## Ge2InSbTe5 (P3m1, #156), uniaxial strain ∥ [1-100]: +1.6%
DFT (LDA) results
density of states within about 0.2 eV of the Fermi level: 0.318 states/eV per atom

## CdGe2CuO4 (Pmm2, #25), under 6 GPa
PBE+rVV10L results
density of states within about 0.2 eV of the Fermi level: 0.406 states/eV per atom

## Pb2NI (R-3m)
LAK results
density of states within about 0.2 eV of the Fermi level: 0.072 states/eV per atom

## CeRu2Si2 (I4/mmm, #139), under biaxial strain of -0.5% in the (001) plane
DFT-r2SCAN results
remark: doubtful
density of states within about 0.2 eV of the Fermi level: 1.070 states/eV per atom

## Cu3Sn (Pmmn, #59), under biaxial strain of +0.8% in the (001) plane
DFT-PBE results
density of states within about 0.2 eV of the Fermi level: 0.274 states/eV per atom
energy relative to the unstrained cell: 0.527 meV/atom
mean in-plane stress, positive in tension: 0.681 GPa

## Pt6TiSi2 (P-6, #174), under biaxial strain of -1% in the (0001) plane
DFT-PBEsol results
density of states within about 0.2 eV of the Fermi level: 0.221 states/eV per atom
energy relative to the unstrained cell: 1.466 meV/atom
mean in-plane stress, positive in tension: -1.639 GPa

## Mg4VN4 (P-43m, #215), under biaxial strain of -1.2% in the (001) plane
r²SCAN+rVV10 results
density of states within about 0.2 eV of the Fermi level: 0.306 states/eV per atom
spin polarisation near the Fermi level: 100 %
largest spin moment on one atom: 1.095 μB

## CuBi2S4, isolated sheet, at the lattice parameters of MnBi2S4
WC results
density of states within about 0.2 eV of the Fermi level: 0.531 states/eV per atom

## B5N3As2 (R3m, #160)
SCAN results
density of states within about 0.2 eV of the Fermi level: 0.077 states/eV per atom

## TiTaC2 (R-3m)
DFT-PBE results
density of states within about 0.2 eV of the Fermi level: 0.301 states/eV per atom
mean Fermi velocity: 6.644 10⁵ m/s

## Ti2GaAl (P4/mmm), +1.5% uniaxial strain along [110]
DFT-r2SCAN results
density of states within about 0.2 eV of the Fermi level: 0.725 states/eV per atom
mean Fermi velocity: 4.000 10⁵ m/s

## CuInO2 (P4mm, #99), under 4 GPa
DFT-PBE results
density of states within about 0.2 eV of the Fermi level: 0.296 states/eV per atom
mean Fermi velocity: 5.628 10⁵ m/s

## TaAs2 (I4/mmm, #139)
SCAN results
density of states within about 0.2 eV of the Fermi level: 0.416 states/eV per atom
mean Fermi velocity: 9.405 10⁵ m/s

## ordered MgSnS0.5Te1.5 (Pmmm, #47), under biaxial strain of +1.5% in the (001) plane
DFT-PBEsol results
density of states within about 0.2 eV of the Fermi level: 0.095 states/eV per atom
energy relative to the unstrained cell: 3.481 meV/atom
mean in-plane stress, positive in tension: 1.389 GPa

## NbVC (P3m1, #156)
DFT-r2SCAN results
density of states within about 0.2 eV of the Fermi level: 0.425 states/eV per atom

## KEuHfCrO6 (F-43m, #216)
PBE+U results
remark: doubtful
density of states within about 0.2 eV of the Fermi level: 0.483 states/eV per atom
spin polarisation near the Fermi level: 100 %

## Ti3V2CN4 (R-3m, #166), uniaxial strain ∥ [11-20]: -1.2%
DFT-PBEsol results
density of states within about 0.2 eV of the Fermi level: 0.469 states/eV per atom

## CuGeO2 (P4/nmm, #129)
vdW-DF-C09 results
density of states within about 0.2 eV of the Fermi level: 0.311 states/eV per atom

## LaPd2Ge2 (I4/mmm), at 6 GPa
DFT-r2SCAN results
density of states within about 0.2 eV of the Fermi level: 0.486 states/eV per atom

## PtAgCuGa (Pmmm, #47)
DFT-PBEsol results
density of states within about 0.2 eV of the Fermi level: 0.396 states/eV per atom
mean Fermi velocity: 6.758 10⁵ m/s

## B2 CoGa
DFT (LDA) results
density of states within about 0.2 eV of the Fermi level: 0.597 states/eV per atom
mean Fermi velocity: 2.671 10⁵ m/s

## Fe5Pt2 (C2/m, #12)
DFT-PBE results
density of states within about 0.2 eV of the Fermi level: 0.970 states/eV per atom
spin polarisation near the Fermi level: -53.40 %
largest spin moment on one atom: 2.739 μB

## CoNiGeSi (P4mm, #99), +3% (100) biaxial strain, out-of-plane dimension fixed
DFT-PBEsol results
density of states within about 0.2 eV of the Fermi level: 0.544 states/eV per atom
mean Fermi velocity: 3.154 10⁵ m/s
energy relative to the unstrained cell: 25.13 meV/atom
mean in-plane stress, positive in tension: 10.65 GPa

## AgInTe2 (R-3m, #166)
DFT-PBEsol results
density of states within about 0.2 eV of the Fermi level: 0.545 states/eV per atom
mean Fermi velocity: 6.414 10⁵ m/s
shear modulus (Hill average): 23.58 GPa
Young's modulus (Hill average): 62.81 GPa
energy relative to the I-42d structure: 50.90 meV/atom
Poisson's ratio (Hill average): 0.332